Simulation summary

We ran HSE06+D3(BJ) on S on O's site near the interface of amorphous HfO2 on monolayer MoS2 (5.5 Å into the amorphous HfO2 from interface 2, at a site bonded to 3 Hf) (remark: one site in one model; this method missed its lab check) and found that its isotropic 33S hyperfine parameter at the most spin-polarized atom in charge state +1 is 41.0 MHz.